NbSn2 (space group Fddd) (on the lattice of WSn2) was studied in hybrid DFT (HSE06), where its electronic density of states near the Fermi level (within about 0.4 eV) equals 0.390 states/eV per atom.
Cd$_{2}$Hg$_{4}$Se$_{3}$Te$_{3}$ (space group P3m1, trigonal) was studied in hybrid DFT (HSE06), where its calculated E$_{gap}$ equals 0.00 eV.